Computed values

crystal  space group  system  method  remark  result
m-ZrO₂  -  substitutional Li impurity at the Zr site, total magnetization (μB): 1 for q = 0, 0 for q = -1  r²SCAN  from an extrapolated curve; such values missed their lab check  Franck–Condon energy E_FC in final charge state 0, from the ground-state geometry of initial charge state -1 1.14 eV; dimensionless Huang–Rhys coupling constant S for the defect relaxing in charge state 0 from its charge -1 geometry 31
a-In–Ga–Zn–O with cation ratio In:Ga:Zn = 1:1:2  -  Zn atom (neighbours O at 1.89, 1.94, 2.03 and 2.22 Å; nearest metal Ga at 3.22 Å; 2.47 Å from the defect) at interstitial H (charge +1; as a hydroxyl; nearest metals In at 2.5 Å, Zn at 2.5 Å, Zn at 2.5 Å, Ga at 2.9 Å and In at 3.2 Å)  r²SCAN  not checked against measurements; a learned potential made the glass; without the cell's charged background, about 0.2 eV higher per unit of positive charge; with the core hole its sign may differ  initial-state Zn 1s core-level binding energy shift relative to the Zn average in the defect-free film 0.48 eV; initial-state ΔBE(Zn 1s) vs. the same atom without the defect 0.40 eV
α-Al₂O₃  -  defect pair of a substitutional F impurity at the O site and an Al monovacancy, charge 0, spin 1, about C1 symmetry, nucleus: O with 4 Al at 1.86 to 2.07 Å, 2.28 Å from the atom with the most spin  PBEsol on HSE06 geometries  -  a_iso(¹⁷O) -12.0 MHz; ¹⁷O axial hyperfine parameter b with A∥ = a + 2b -12.4 MHz; ¹⁷O quadrupole coupling constant 3.25 MHz; atomic spin population (Voronoi partitioning) 0.152 electrons
addition WO₂Cl₂(g) + HCHO(g) → W(HCOO)(OH)Cl₂(g)  -  -  CCSD(T)//ωB97X-D3(BJ)  not checked against measurements; strong spin-orbit coupling is left out; its basis overbinds saddles with such heavy atoms, so the barrier is probably too low  H(TS) − ΣH(isolated starting reactants) at 298 K for step 1 of 2 on the singlet path 42.0 kJ mol⁻¹
β-Si3N4  P63/m  Cd on Si's site, net spin 2 μB at charge 0 and 1 μB at charge -1  DD-r2SCAN  the spin is unsure; such barriers missed their lab check, and real ones can be far lower  ΔE_b for h⁺ capture (Marcus), initial charge state -1 0.08 eV
an extra Mo atom in amorphous Ni50Ta50  -  relaxed from the largest voids, mean over sites  PBEsol on r2SCAN geometries  the same calculation in r2SCAN missed its lab check; a learned potential made the glass; single hops understate the barrier to diffusion  minimum migration energy for one hop 1.42 eV
iPrOH adsorbed on Si(100)-(2×1), with one Cl on each dimer atom  -  molecular adsorption, coverage 0.85 nm⁻²  r2SCAN+rVV10  not checked against measurements  adsorption energy (negative if bound) -0.29 eV
a-HfO₂ with a surface OH coverage of 6.7 per nm²  -  reaction O-H* + Hf(OtBu)4 → O-Hf(OtBu)3* + tBuOH (Hf(OtBu)4 = tetrakis(tert-butoxo)hafnium) at a full inhibitor layer of trimethoxy(propyl)silane (bound by Si(nPr)(OMe)3 + H* → SiC5H13O2* + CH4O; 2.5 per nm²), 1.19 nm² surface unit cell  HSE06-D3(BJ)//r2SCAN+rVV10  not checked against measurements; from a constrained structure, not a true saddle; one patch of a glass that a learned potential made  E_TS relative to the separated reactants 3.71 eV; change in transition-state energy on inhibition, inhibited minus uninhibited, most favourable site on each surface 5.84 eV
the reaction CHCOH* → CCOH* + H* on Ir(211)  -  -  r2SCAN+rVV10//rev-vdW-DF2  the same calculation in rev-vdW-DF2 missed its lab check  activation energy from the adsorbed reactant 0.66 eV; E_TS relative to the gas-phase reactant -3.89 eV
zinc-blende GaAs  -  Fe interstitial defect, atoms exchanged with reservoirs of the pure elements  rev-vdW-DF2 with HSE06 band edges  a lower state may be missing; not checked against measurements  ΔH_f (E_F = E_VBM + E_g/2) 2.55 eV; defect charge state q (E_F at midgap) 1 e
amorphous SiO₂ surface at a coverage of 4.1 OH per nm²  -  O atom (in C7H9O2Si; bonded to C and Si) of the adsorbed product of the step O-SiPh(OMe)2* + H2O → O-SiPh(OH)(OMe)* + MeOH (earlier: SiPh(OMe)3 binds at O-H and loses OMe as MeOH), 0.69 nm⁻² coverage  HSE06 ΔSCF on r2SCAN+rVV10 geometries  its lab check passed, but had no case like this; one small patch, and a learned potential made the glass; the surface is metastable, as it has a lower form; the product may have lower forms  O 1s core-electron binding energy (CEBE) from the adsorbate-free substrate's vacuum level on a scale anchored to one measured line 538.22 eV; ΔE_B(O 1s) relative to the substrate line 0.05 eV
N_O defect in a-In-Ga-Zn-O with a cation ratio of In:Ga:Zn = 2:1:1  -  O site originally coordinated by two Ga (1.86, 1.88 Å), one Zn (2.10 Å) and one In (2.14 Å)  HSE06  a learned potential made the glass; not checked against measurements, and a related check on crystals missed; one site in one model  O vacancy filling energy relative to ½N₂ (q = 0 empty, q = -1 filled, E_F at the CBM, negative if exothermic) -0.50 eV; O vacancy filling energy relative to ½N₂ (q = +2 empty, q = -1 filled, E_F at the CBM, negative if exothermic) -0.69 eV
gaseous Ir(acac)  -  name: (acetylacetonato)iridium  B2GP-PLYP-D3(BJ)//ωB97X-D3(BJ)  not checked against measurements; a ground state's spin is unsure  adiabatic electron affinity EA_ad 0.63 eV
heavily doped InGaZnO₄ (R3m) in which 1.4×10²¹ silicon atoms per cm³ replace 11.1% of the zinc atoms  -  crystal with separate Ga and Zn layers, neutral dopants in a periodic supercell, undoped r2SCAN lattice parameters, without SOC  LAK on r2SCAN geometries  not checked against measurements  rigid-band Fermi level above the CBM of the pristine host at the same electron density 1.848 eV; DOS(E_F) of the pristine host under equivalent rigid-band electron doping 3.1e+21 per eV per cm³
fcc Al Σ5(210)[001] symmetric tilt grain boundary with substitutional Hg  -  one Hg atom per 0.18 nm² of GB area, tension normal to the GB at 0 K, lateral lattice parameters fixed, 32-site bicrystal, minimum width 4.0 Å, GB spacing 15 Å, strain relative to the length of the clean bicrystal  r²SCAN  -  distance between the Al-Al neighbours that the load stretches most (at 0% strain) 2.62 Å; distance from the center of the largest void to the nearest nucleus at 0% strain 2.4 Å
HfB12  Fm-3m  r2SCAN structure  HSE06 + Boltzmann transport with a constant mean free path  the same calculation in r2SCAN missed its lab check  Hall carrier density at 295 K from the absolute value of the average Hall coefficient 2.74 ×10²² cm⁻³; ratio of Hall mobility to mean free path (in nm) at 295 K 1.75 cm² V⁻¹ s⁻¹
reaction Al(CH3)2(Cp)* → Al(CH3)2* + (Cp)* on Al/Ir-terminated IrAl(110)  -  -  r2SCAN+rVV10//rev-vdW-DF2  this method puts whole depositions too far uphill  reaction energy for separately adsorbed reactants and products 0.39 eV
a-SiO₂ (1 OH per 6 Si, Si₃₆O₇₅H₆ supercell)  -  reaction Si-O + H2O → Si-OH + H-O of one molecule with one Si-O bond, post-reaction structure for a 1.61 Å scissile bond chosen as representative, where the attacked silicon had 4 O ligands and the leaving oxygen bound 2 Si at 171° to the bond  r2SCAN+rVV10  the glass is a bond-switching model  Si···O separation of the attacked centre and the leaving atom 3.18 Å; d(Si–O) between the attacked atom and the O from the molecule 1.64 Å; r(O_mol···H_transferred) 3.61 Å; leaving O–transferred H separation 0.97 Å
CHC adsorbed on Al-terminated Al3Ta(110)  -  -  rev-vdW-DF2  -  minimum bond length from adsorbed-species carbon to surface tantalum 2.02 Å; minimum bond length from adsorbed-species carbon to surface aluminum 2.09 Å; internal C-C bond length of the adsorbate 1.36 Å; length of the C–H bond in the adsorbed state 1.09 Å
InGaZnO₄ (amorphous, quench rate = 3 K/ps)  -  O atom (bonded to 2 In, 1 Ga and 1 Zn; 2.70 Å from the defect) at an O vacancy (charge +2; the missing O was bonded to 2 In, 1 Ga and 1 Zn; nearest metals In at 2.0 Å, Zn at 2.1 Å, Ga at 2.3 Å, In at 2.8 Å and In at 2.8 Å)  LAK on r2SCAN geometries  such values missed their lab check; a learned potential made the glass; includes a lasting rearrangement of the glass  C_Q (e²qQ/h) of ¹⁷O -1.38 MHz
4H-SiC  -  defect pair of a substitutional F impurity at the C site and a C monovacancy, 4H polytype, charge 0, spin 1/2, on the quasi-cubic site of C and the quasi-cubic site of C, about C1 symmetry, nucleus: F with 2 Si at 1.80 to 1.86 Å, part of the defect, 2.57 Å from the atom with the most spin  PBEsol on HSE06 geometries  in a test radical the isotropic part was over 25% off the all-electron value  Fermi contact hyperfine constant for ¹⁹F 1243 MHz; axial component b of the fluorine-19 hyperfine interaction (A∥ = a_iso + 2b) 40.1 MHz
isolated Ir adatom at the B-type step (triangular microfacet) on Ru(0001)  -  -  r2SCAN+rVV10  this method missed its lab check on barriers; the slab's magnetism may be an artefact  diffusion barrier for hopping along the lower step edge 0.818 eV
an adlayer of acac on Ni/Si-terminated NiSi(111)  -  1.54 nm² cell, acac: acetylacetonate  optB88-vdW//rev-vdW-DF2  not checked against measurements; a forced packing, past saturation  average formation energy ΔE_form per adsorbed species at 3.2 adsorbates/nm², with gaseous CH₄, H₂O and H₂ as references 3.61 eV
three-layer WS₂/MoS₂/WS₂ van der Waals heterostructure with the bottom-to-top stacking sequence AbA BaB AbA  -  site order bottom to top, uppercase = anion, coherently strained layers  optB86b-vdW  not checked against measurements  valence band edge E_v relative to the vacuum above the top surface -5.496 eV; conduction band minimum relative to the top vacuum level -4.348 eV